| Crystal | Symmetry | Case | Functional | Remark | Result |
|---|---|---|---|---|---|
| ZrMnSrN3 | - | (110) film, ~9 Å thick, indexed on the ordered crystal's axes, outermost Sr replaced by Ca | HSE06 hybrid DFT | doubtful | CBM depth below vacuum 2.72 eV |
| Sb2AsS2 | No. 12 | Pd substitutional on S (PdS) (3-fold site), on 1 of 12 sublattice sites | rev-vdW-DF2 | doubtful: it includes the strain energy of another functional's geometry | substitution energy E_sub 1.08 eV |
| Zn2AgHf2 | No. 127 | - | HSE06 hybrid DFT | - | N(E) within ~0.4 eV of EF 0.446 states/eV per atom |
| ZnCuPt2 | No. 123 | Li substitutional on Cu (LiCu), on 1 of 8 sublattice sites | r2SCAN+D3(BJ)-ATM+SOC | - | N(E) within ~0.4 eV of EF 0.472 states/eV per atom |
| Ga2SiTe | No. 122 | As substitutional on Si (AsSi), on 1 of 8 sublattice sites | DFT-LDA | - | calculated maximum bandgap in the neighbourhood of the Fermi energy 0.556 eV; calculated gap between the highest occupied and lowest unoccupied levels 0.000 eV |
| Zn2RuSc2 | No. 139 | (101) surface plane, 12.6 Å thick film | HSE12s | doubtful | N(E) within ~0.2 eV of EF 0.332 states/eV per atom |
| V2MoFe | P4/mmm | neutral C interstitial, 32-atom cell | r2SCAN meta-GGA | - | maximum host-atom displacement 0.351 Å |
| CdBa2B2O6 | No. 12 | (100) surface plane, 4.2 Å thick film | vdW-DF-cx | - | IP 3.88 eV |
| A-type yttrium(III) oxide | - | (10-11) surface plane, 22.1 Å thick film | optB86b-vdW | - | IP 2.21 eV |
| dizinc titanate | No. 95 | Ta substitutional on Ti (TaTi), on 1 of 4 sublattice sites | mBJ | - | net spin magnetisation per cell 1 μ_B; maximum atom-resolved spin moment 0.602 μ_B |
| In5Ir | No. 140 | - | optB88-vdW | - | N(E) within ~0.4 eV of EF 0.368 states/eV per atom |
| RhPt3Pd3 | R-3 | neutral Rh vacancy, 28-atom cell, from the pure elements | r2SCAN meta-GGA | - | defect formation enthalpy ΔHf 0.80 eV |